Relaxed structures from a DFT study of the ligand transfer F* + SiCl2(CH3)2 → Cl* + SiFCl(CH3)2, which hands Cl to a top Mg atom (originally bonded to 5 F) on MgF2(110)

They can include metastable forms and reference structures, such as a clean host or a free molecule. Learned potentials proposed many of the starting structures, and made any amorphous part.

A slab (C2Cl2F96H6Mg48Si), relaxed in r2SCAN+rVV10 with the first 40 atoms held:
155
Lattice="13.0206 0 0 6.5103 12.1487 0 0 0 27.5" pbc="T T F"
F 0.002 -0.001 6
F 6.512 -0.001 6
F 6.512 3.036 6
F 13.023 3.036 6
F 6.512 6.074 6
F 13.022 6.073 6
F 6.512 9.111 6
F 13.022 9.111 6
Mg 6.51 1.518 7.135
Mg 13.02 1.518 7.135
Mg 6.51 4.555 7.135
Mg 13.02 4.555 7.135
Mg 6.51 7.592 7.135
Mg 13.02 7.592 7.135
Mg 6.51 10.629 7.135
Mg 13.02 10.629 7.135
F 2.028 1.517 7.167
F 4.482 1.518 7.162
F 8.538 1.517 7.167
F 10.992 1.518 7.162
F 4.481 4.555 7.162
F 8.538 4.554 7.167
F 10.992 4.554 7.162
F 15.048 4.555 7.167
F 4.481 7.592 7.162
F 8.538 7.591 7.167
F 10.992 7.591 7.162
F 15.048 7.592 7.167
F 8.538 10.629 7.167
F 10.992 10.629 7.162
F 15.048 10.629 7.167
F 17.503 10.629 7.162
Mg 3.255 -0.001 7.346
Mg 9.765 -0.001 7.346
Mg 3.255 3.036 7.346
Mg 9.765 3.036 7.346
Mg 3.255 6.074 7.346
Mg 9.765 6.073 7.346
Mg 9.765 9.11 7.346
Mg 16.275 9.111 7.346
F -0.001 0 8.548
F 13.02 3.037 8.549
F 13.019 6.073 8.548
F 6.509 9.11 8.547
F 13.019 9.112 8.546
F 6.507 0.003 8.551
F 6.508 3.037 8.566
F 6.508 6.069 8.552
F 3.264 0.004 9.257
F 3.264 3.036 9.259
F 9.757 3.032 9.257
F 3.264 6.073 9.257
F 9.757 6.072 9.256
F 9.766 9.111 9.256
F 16.277 9.118 9.264
F 16.268 12.143 9.265
Mg 13.021 0.003 10.528
F 1.301 1.522 10.523
Mg 3.255 1.519 10.532
Mg 9.766 1.514 10.543
F 11.726 1.522 10.533
Mg 13.021 3.038 10.533
Mg 3.255 4.553 10.529
Mg 9.765 4.557 10.525
F 11.722 4.555 10.526
F 14.32 4.554 10.527
Mg 6.509 6.077 10.531
Mg 13.02 6.071 10.532
F 5.215 7.593 10.531
F 7.81 7.592 10.524
Mg 9.765 7.593 10.526
F 11.719 7.586 10.518
F 14.316 7.586 10.528
Mg 16.276 7.596 10.537
Mg 6.511 9.113 10.524
Mg 13.02 9.104 10.522
F 7.811 10.633 10.52
Mg 9.765 10.63 10.525
F 11.72 10.626 10.523
F 14.313 10.626 10.543
F 18.238 10.632 10.542
Mg 13.019 12.145 10.525
F 5.213 1.525 10.556
F 7.801 1.524 10.565
Mg 6.51 3.038 10.567
F 5.215 4.55 10.56
F 7.804 4.552 10.56
Mg 16.276 10.627 10.57
F 9.774 0.013 11.815
F 3.25 3.033 11.813
F 9.772 3.054 11.793
F 3.25 6.062 11.795
F 9.773 6.08 11.801
F 9.765 9.113 11.801
F 16.277 9.088 11.818
F 9.759 12.146 11.802
F 0.043 0.019 12.514
F 13.038 3.044 12.52
F 6.516 6.092 12.514
F 13.007 6.059 12.52
F 6.55 9.118 12.505
F 12.979 9.077 12.501
F 12.973 12.133 12.504
F 6.489 3.044 12.617
Mg 3.263 3.034 13.726
Mg 9.749 3.039 13.7
Mg 9.767 6.08 13.71
Mg 16.275 6.075 13.701
Mg 9.763 9.113 13.711
Mg 9.764 12.144 13.709
F 8.513 1.532 13.8
Mg 16.273 9.113 13.764
F 15.021 10.617 13.759
F 17.529 10.625 13.778
Mg 16.276 12.147 13.757
Mg 6.518 1.447 13.921
F 2.034 1.515 13.931
F 4.493 1.502 13.892
Mg 13.011 1.523 13.926
F 10.998 1.552 13.851
Mg 13.018 4.549 13.938
F 15.055 4.55 13.918
F 4.492 4.562 13.886
Mg 6.511 4.623 13.935
F 8.526 4.574 13.863
F 10.983 4.556 13.917
F 4.491 7.578 13.858
Mg 6.505 7.634 13.917
F 8.538 7.602 13.9
F 10.991 7.595 13.914
Mg 13.023 7.576 13.93
F 15.036 7.568 13.865
Mg 6.502 10.645 13.893
F 8.537 10.635 13.913
F 10.991 10.625 13.899
Mg 13.026 10.586 13.87
F 13.021 3.031 15.081
F 6.515 6.138 15.069
F 13.015 6.066 15.079
F 6.501 9.15 15.065
F 13.03 9.105 15.061
F 13.058 12.066 15.057
F 19.487 12.145 15.074
Cl 6.543 3.022 15.74
F 16.245 12.072 15.784
Cl 16.259 9.178 16.422
Si 16.221 11.142 17.128
H 13.809 11.263 17.211
H 18.626 11.332 17.29
C 14.61 11.447 17.932
C 17.8 11.469 17.991
H 8.031 0.341 18.253
H 11.316 0.349 18.356
H 14.469 10.801 18.799
H 17.935 10.794 18.838

A slab (C2Cl2F96H6Mg48Si), relaxed in r2SCAN+rVV10 with the first 40 atoms held:
155
Lattice="13.0206 0 0 6.5103 12.1487 0 0 0 27.5" pbc="T T F"
F 0.002 -0.001 6
F 6.512 -0.001 6
F 6.512 3.036 6
F 13.023 3.036 6
F 6.512 6.074 6
F 13.022 6.073 6
F 6.512 9.111 6
F 13.022 9.111 6
Mg 6.51 1.518 7.135
Mg 13.02 1.518 7.135
Mg 6.51 4.555 7.135
Mg 13.02 4.555 7.135
Mg 6.51 7.592 7.135
Mg 13.02 7.592 7.135
Mg 6.51 10.629 7.135
Mg 13.02 10.629 7.135
F 2.028 1.517 7.167
F 4.482 1.518 7.162
F 8.538 1.517 7.167
F 10.992 1.518 7.162
F 4.481 4.555 7.162
F 8.538 4.554 7.167
F 10.992 4.554 7.162
F 15.048 4.555 7.167
F 4.481 7.592 7.162
F 8.538 7.591 7.167
F 10.992 7.591 7.162
F 15.048 7.592 7.167
F 8.538 10.629 7.167
F 10.992 10.629 7.162
F 15.048 10.629 7.167
F 17.503 10.629 7.162
Mg 3.255 -0.001 7.346
Mg 9.765 -0.001 7.346
Mg 3.255 3.036 7.346
Mg 9.765 3.036 7.346
Mg 3.255 6.074 7.346
Mg 9.765 6.073 7.346
Mg 9.765 9.11 7.346
Mg 16.275 9.111 7.346
F -0.001 -0.001 8.548
F 13.02 3.035 8.549
F 13.018 6.073 8.549
F 6.509 9.11 8.544
F 13.02 9.111 8.546
F 6.508 0.003 8.551
F 6.508 3.036 8.566
F 6.508 6.07 8.55
F 3.264 0.004 9.256
F 9.757 0.001 9.256
F 3.264 3.038 9.26
F 9.756 3.042 9.26
F 3.264 6.069 9.258
F 9.756 6.072 9.268
F 9.764 9.101 9.259
F 16.276 9.11 9.256
Mg 13.02 0.002 10.53
F 1.299 1.518 10.528
Mg 3.255 1.522 10.533
Mg 9.765 1.516 10.528
F 11.722 1.516 10.525
Mg 13.02 3.036 10.533
Mg 3.254 4.554 10.537
F 11.725 4.551 10.535
F 14.321 4.551 10.524
Mg 6.509 6.075 10.523
Mg 13.02 6.069 10.53
F 5.21 7.596 10.521
F 7.803 7.596 10.543
F 11.726 7.59 10.537
F 14.321 7.59 10.519
Mg 16.275 7.591 10.526
Mg 6.509 9.117 10.518
Mg 13.021 9.106 10.523
F 7.806 10.634 10.526
Mg 9.766 10.628 10.523
F 11.725 10.628 10.527
F 14.32 10.628 10.526
Mg 16.275 10.628 10.526
F 18.23 10.634 10.518
Mg 13.019 12.144 10.529
F 5.214 1.522 10.558
F 7.803 1.519 10.56
Mg 6.509 3.035 10.566
F 5.213 4.548 10.555
F 7.8 4.549 10.568
Mg 9.765 4.559 10.559
Mg 9.766 7.586 10.563
F 3.251 0.003 11.793
F 3.251 3.039 11.814
F 9.772 3.014 11.799
F 9.773 6.068 11.832
F 16.27 6.08 11.806
F 9.767 9.133 11.798
F 16.277 9.109 11.802
F 16.285 12.139 11.804
F 13.009 0.007 12.517
F 13.036 3.025 12.519
F 6.466 6.094 12.5
F 13.056 6.06 12.509
F 6.47 9.144 12.501
F 13.052 9.102 12.505
F 13.02 12.128 12.511
F 6.485 3.027 12.611
Mg 3.253 0.001 13.7
Mg 3.265 3.041 13.729
Mg 9.75 3.031 13.711
Mg 16.266 6.08 13.716
Mg 9.767 9.113 13.717
Mg 16.27 9.109 13.711
Mg 16.277 12.139 13.715
F 8.509 4.536 13.791
Mg 9.767 6.068 13.792
F 8.517 7.618 13.782
F 11.007 7.606 13.807
F 2.035 1.52 13.91
F 4.49 1.51 13.882
Mg 6.51 1.452 13.934
F 8.524 1.495 13.864
F 10.983 1.511 13.919
Mg 13.019 1.523 13.938
F 10.998 4.516 13.851
Mg 13.01 4.546 13.932
F 4.492 4.576 13.886
Mg 6.517 4.624 13.916
F 15.054 4.557 13.922
F 4.48 7.603 13.906
Mg 6.514 7.633 13.864
Mg 13.009 7.573 13.906
F 15.043 7.596 13.916
Mg 6.512 10.646 13.92
F 8.531 10.644 13.872
F 10.993 10.638 13.87
Mg 13.014 10.592 13.908
F 15.046 10.618 13.9
F 17.503 10.621 13.922
F 6.546 6.155 15.045
F 0.005 0 15.073
F 13.03 3.034 15.076
F 12.989 6.072 15.06
F 6.566 9.117 15.062
F 12.963 9.084 15.064
F 13.018 12.082 15.062
Cl 6.532 3.053 15.732
F 9.692 6.093 15.814
H 10.662 8.914 16.021
H 8.82 9.051 15.957
C 9.708 8.784 16.546
H 7.128 6.845 17.238
Si 9.537 7.044 17.151
H 9.731 9.477 17.389
C 7.941 6.601 17.924
H 7.899 5.53 18.128
Cl 11.132 6.544 18.307
H 7.801 7.14 18.862
